First-principles data

Mo4Se5STe2, sheet by RPBE (remark: doubtful) -> ionisation energy 5.0 eV
HfTiGe2Si2 (space group C2) by DFT-PBEsol -> cell volume per atom 16 Å^3/atom
face-centered cubic Ag(001) slab, film 8.0 angstroms in thickness by DFT (LDA) -> WF 4.6 eV [measured: work function = 4.64 eV (fcc, single crystal, (001) face)]
ordered AlSe0.5S0.5 (space group P3m1), As-for-S substitution (As_S) (site 2 of 4), substitution level 1/12 by r2SCAN+D3(BJ) (remark: doubtful) -> net spin magnetic moment per cell 1 μB
NiAl (space group Cmmm), Pd-for-Ni substitution (Pd_Ni), biaxial ε∥ = -2% on (110), 6.25% Pd by DFT-PBEsol -> DOS near EF (about ±0.4 eV) 0.423 states/eV per atom
W2AlN(10-10) slab (space group P63/mmc), film 12.3 angstroms in thickness by DFT-PBE -> mean nearest-neighbor separation 2.253 Å, height difference between the highest and lowest nuclei in the film 12.18 Å, shortest interatomic distance d_min 2.060 Å
ordered Sn0.5Ge0.5O2(100) slab (space group P-421m), film 9.2 angstroms in thickness by PET-OMAD-S (machine-learned potential) -> surface energy γ 1.1 J/m2
Na2AuAs (space group Cmcm), neutral Au vacancy defect (Vac_Au), 32-atom host supercell, chemical potentials taken from the elemental phases by DFT-PBE -> defect formation energy 1.3 eV
gamma-GaSe, sheet, 1L nanosheet by r2SCAN+D3(BJ) -> energy of cleavage 0.3 J/m2
wurtzite SnC by PBE+D3 -> computed min. direct gap 1.021 eV
Sr2HfTiO6 (space group I4/m), (100) surface, 8.4 Å film by DFT-PBEsol -> electron affinity χ 3.1 eV
wurtzite AlSb(11-20) slab, film 8.7 angstroms in thickness by DFT-PBEsol -> ionisation energy 5.1 eV [measured: AlSb (F-43m): ionisation energy = 5.2 eV]